V-substituted SiGe (F-43m, Si-site dopant fraction 6.25%, dopant concentration 1.5×10²¹ cm⁻³), ordered alloy, periodic array of neutral dopants, at the undoped r2SCAN lattice, no spin-orbit coupling | LAK on r2SCAN geometries (remark: not checked against measurements) | mean energy of the majority-spin V d level in the valence band (above the valence band edge) -0.70 eV | bottom of the majority-spin V d level in the valence band (above the valence band edge) -1.71 eV | top of the majority-spin V d level in the valence band (above the valence band edge) -0.27 eV | filling of the majority-spin V d level in the valence band 100 % | share on V of the majority-spin V d level in the valence band 54 %